[vdW-DF2] InB3N4 [P-43m]: bulk modulus = 228 GPa
[PET-OMat-S (machine-learned potential)] tetragonal NiCuAl2 [P4/mmm]: bulk modulus = 137 GPa